| crystal | symmetry | system | functional | remark | result |
|---|---|---|---|---|---|
| bare, unpassivated (111) Cu2O | - | C atom (bonded to H and 2 O) of intact adsorbed HCOOH, at a coverage of 0.81/nm² | r²SCAN ΔSCF on r²SCAN+rVV10 geometries | not checked against measurements; another termination may be more stable; the surface is metastable, as it has a lower form; partly dissociated, with a bond stretched by over 18%; includes a rearrangement of the slab | initial-state contribution to the C 1s core-level shift relative to C bonded to H and 2 O in gaseous HCOOH 0.75 eV |
| GaN | - | nearest-neighbor Cd_Ga–S_N pair, charge 0, Cs symmetry, local vibrational mode: the 3rd highest of 3, mainly a stretch of Cd-S, in a phonon gap | PBEsol at r²SCAN's lattice | its lab check passed, but had no case like this | harmonic frequency ω 366 cm^-1 |
| hfac ligand transfer from SiH3OC(CF3)(CHC(CF3)(O))* to the Ir(111) surface to give SiH3* | - | hfac: hexafluoroacetylacetonate | RPBE//rev-vdW-DF2 | the path may rise further; it probably has a faster way to split; only an estimate, as no saddle converged; further bonds break past the saddle; the reactant is unbound in this method, so this means little | activation energy from the adsorbed reactant 0.42 eV |
| amorphous In-Zn mixed oxide with a molar In-to-Zn ratio of 5:1 | - | O atom (neighbours In at 2.06 Å (which has 6 O), In at 2.07 Å (6 O), In at 2.20 Å (6 O)), melt-quench model no. 3, without defects | HSE06 ΔSCF on r²SCAN geometries | not checked against measurements; a learned potential made the glass | O 1s core-level binding energy shift relative to the O average in the defect-free film -0.50 eV |
| gas-phase addition reaction Rh[MeC(NMe)2](CO)2 + GeH4 → RhH[MeC(NMe)2](GeH3)(CO)2 | - | Me-amd: N,N'-dimethylacetamidinate | ωB97X-D3(BJ) | - | activation entropy at 298 K and 1 bar relative to the separated reactants on the singlet surface -145.6 J/(mol K); ΔZPE‡ (singlet, relative to separated reactants) 2.3 kJ/mol |
| SiCl adsorbed on a silicon-terminated Mo3Si(110) slab precovered with 8.9 carbon atoms per nm² | - | periodic surface cell of 1.35 square nanometres | rev-vdW-DF2 | this method missed its lab check on clean surfaces; the surface itself rearranges; the layer rearranges into a higher form than its reference, and a lower one may exist; may include a further rebuilding of the surface; the clean surface was searched harder than the layer | change in adsorption energy relative to the clean surface (positive = weaker binding) 0.57 eV |
| gas-phase reaction NbCp(CO)4 → Nb(CO)4 + Cp | - | - | a collision-limit estimate on ωB97M-V//PBE0-D3(BJ) with Lindemann falloff | not checked against measurements | common logarithm of an upper bound to k in s⁻¹ at 300 °C, N2 bath gas at 100 Pa -21.9 |
| polar Pca2₁ ZrO2 with cation-site fractions of 6.25% Mg and 12.5% Ta | - | no applied stress, Zr26Ta4Mg2O64 quasirandom supercell (one configuration), homogeneous reversal via polar-spacer layer interchange | HSE06 on r²SCAN+rVV10 geometries | the band's highest image may be no saddle; another path to the same state is lower | theoretical band-gap energy (at the transition state) 5.57 eV |
| monoclinic HfO2 | P21/c | N on O's site next to Ta on Hf's site, on the O site with 4 Hf neighbours at a mean 2.20 Å, net spin 1 μB at charge +1 and 0 μB at charge 0, in a metastable form at charge +1 | HISS | one charge is never the lowest (negative U); the host also self-traps holes; such barriers missed their lab check, and real ones can be far lower | ΔEb for hole capture, q = 0 (classical, from potential energy curves along the configuration coordinate) 0.06 eV; Eb (Marcus), hole capture, q = 0 0.04 eV |
| near-interface Si dangling bond (back bonds: 2 Si, 1 O) in HfSiO4 on Si(001) | - | 0.6 Å into the Si from interface 2, the lower (001) face of Si against HfSiO4, total charge 0, reaction: Si• + HCl → Si-Cl + H | HISS | one path at one site in one model; an end point may not be fully relaxed; not checked against measurements | asymptotic reaction energy (separated reactants to separated products) 0.80 eV |
| cubic RuSi | Pm-3m, No. 221 | Os impurity, rich limits from the elemental reference phases or the onset of spontaneous vacancy formation, neglecting secondary compound phases | PBEsol on r²SCAN geometries | not checked against measurements | equilibrium interstitial diffusion activation energy Q in the Ru-rich limit, measured from its lowest-energy site 8.72 eV; equilibrium interstitial diffusion activation energy Q in the Si-rich limit, measured from its lowest-energy site 9.64 eV |
| AlN | - | nearest-neighbor B_Al–v_N pair, μ_tot(q = +3) = 0 μB, μ_tot(q = +2) = 1 μB | HISS | such values missed their lab check | spectral width of the emission at T = 0 K (e⁻ capture, initial q = +3) 0.56 eV |
| MgO | - | nearest-neighbor F_O–Ga_Mg pair, lowest-energy configuration for each charge state | DD-r²SCAN | the pair may not be bound; not checked against measurements | (2+/0) defect level above the top of the valence band 6.09 eV; pressure coefficient of ε(+2/0) − EV 26 meV/GPa; rate of change with pressure of EC − ET for the (+2/0) level 38 meV/GPa |
| Al/H co-substituted tetragonal ZrO2 of space group P42/nmc, with Al on 6.25% of cation sites and H on 3.12% of anion sites | - | fully relaxed, single Zr30Al2O62H2 SQS | r²SCAN+rVV10 | - | average effective coordination number of Al 4.0; mean bond length at Al sites 1.818 angstrom; average effective coordination number of Zr 6.5; mean bond length at Zr sites 2.140 angstrom; average effective coordination number of O 3.1; mean bond length at O sites 2.113 angstrom |
| α-cristobalite SiO2(101) surface with 4.9 single silanol groups/nm² | - | reaction O-H* + ZrCp(NMe2)3 → O-Zr(NMe2)3* + CpH (first ligand exchange), computational cell spanning 1.63 nm^2 | r²SCAN+rVV10 | not checked against measurements | reactant adsorption energy (negative if bound) -1.11 eV; energy of reaction ΔEr at the most favourable site studied (reactants and products both separated) -0.94 eV |
| interfacial Ti replacing Al in the CSL-matched interface of Al3Sc(111) with a two-layer graphene stack | - | interfacial area of 0.87 nm² per solute, 3:16 surface-cell matching, rotated 30°, strains of 1.8% and 1.8% applied to the graphene | r²SCAN+rVV10 | not checked against measurements; an idealized interface, with no sites tried inside the graphene | surface segregation energy of a substitutional solute from bulk Al3Sc onto the Al3Sc fracture surface (< 0 when bound) 0.05 eV |
| rutile SnO2 | P42/mnm, No. 136 | In_Sn defect, charge 0, spin 1/2, about Cs symmetry, nucleus: Sn with 6 O at 2.06 to 2.08 Å, 4.78 Å from the atom with the most spin, mean of 2 alike | HSE06 | - | site spin magnetisation (Voronoi-cell integration) 0.000 electrons; d contribution to the site's PAW-sphere spin magnetisation 0.001 electrons |
| Pt(CH2)(CH3)(CO)2 + CH4 abstraction channel of the gas-phase Pt(CH3)2(CO)2 + CH3 reaction | - | - | transition-state theory with Eckart tunneling on r²SCAN-D4//ωB97X-D3(BJ) | not checked against measurements | log₁₀ of the second-order rate constant (cm³ molecule⁻¹ s⁻¹) in the infinite-pressure limit at 100 °C -16.6; log₁₀ of the second-order rate constant (cm³ molecule⁻¹ s⁻¹) in the infinite-pressure limit at 200 °C -16.0; log₁₀ of the second-order rate constant (cm³ molecule⁻¹ s⁻¹) in the infinite-pressure limit at 300 °C -15.5; log₁₀ of the second-order rate constant (cm³ molecule⁻¹ s⁻¹) in the infinite-pressure limit at 400 °C -15.1 |
| cubic W | Im-3m, No. 229 | free-standing (110) nanofilm (thickness 1.12 nm), 5 layers of atoms, upper face decorated with ordered hydrogen adatoms at an areal density of 7 nm⁻² | PBEsol on rescaled r²SCAN geometries | - | Fermi-level DOS normalized per conductor atom 0.711 states/(eV atom) |
| pristine (1-102) face of the α polymorph of Al2O3 | - | ordered monolayer of the carboxylic acid C13H26O2 (R-COOH → RCOO* + H*, R = dodecyl, H* on a surface anion), 1-molecule cell, 4.11 molecules/nm² | optB88-vdW on rev-vdW-DF2 geometries | not checked against measurements | average reaction energy per adsorbate (uncoated surface and gas as reference, negative = favourable) -4.47 eV |
| reaction in which HF2⁻ cleaves the B–O bond of the borosilicate glass model fragment B(OH)2-OSi(OH)3 in an aqueous medium | - | explicit solvation by 2 further H2O, 1 mol dm⁻³ etchant, by an associative mechanism | ωB97M-V/C-PCM//B3LYP-D4 | this method missed its lab check; the change with temperature is unreliable | log10 of the pseudo-first-order Eyring rate constant per bond in s⁻¹ at 80 °C and 1 mol/L etchant 3.4 |
| β-phase Si3N4 (0001) surface with areal densities of 6.0 NH2/nm² and 6.0 NH/nm² | - | band of the symmetric N-H stretch of weakly hydrogen-bonded NH2 bonded to Si (one mode per cell) at the reacting site after the step N-H* + RuCp2 → N-Ru(C5H5)* + CpH, slab model with a cell area of 1.5 nm² | HSE06-D3(BJ) | the product may have lower forms | mean bond distance of the stretching bonds 1.009 angstrom |
| cubic OsAl | Pm-3m, No. 221 | vacancy-mediated platinum diffusion, substituting for Os, as a complex with a vacant Os site | r2SCAN | - | QTAIM charge of Pt in the ground-state configuration -2.21 e; magnetic moment of Pt in the lowest-energy state 0 μB; defect-induced volume change upon relaxation, lowest-energy state -0.8 Å3; shortest Pt-Al distance in the lowest-energy state 2.63 angstrom; shortest Pt-Os distance in the lowest-energy state 2.98 angstrom |
| Mg diffusion in the fcc Cu matrix, away from grain boundaries | - | - | r2SCAN | this method missed its lab check | total activation energy for diffusion 1.79 eV |